Calculated properties

Compound	Symmetry	System	Theory	Electron affinity [eV]
disilicon dinitride oxide	-	(110) thin film, thickness ≈ 9 Å, P substituted for the outermost N	DFT-PBEsol	3.9
Cd2HgMgSe4	Cm, monoclinic	(010) surface, film thickness 8.6 Å	DFT-PBEsol	4.4